First-principles data

PBEsol predicts that Mg3Zn5Te8 (Pmm2) (Pmm2 order with 25% unlike pairs) has an energy relative to the Pmm2 order with 54% unlike pairs of -4.781 meV/atom.